Calculated properties

With r2SCAN+rVV10, we obtain for rhombohedral TiNb₂Se₂S₄ in R3m (remark: metallic, and in good metals electrons carry most of the heat) a bulk over shear modulus of 1.94, a longitudinal sound speed of 4.16 km/s, a transverse sound speed of 2.30 km/s, a mean sound speed of 2.56 km/s, a Debye temperature of 278 K and a minimum lattice thermal conductivity of 0.65 W/(m K).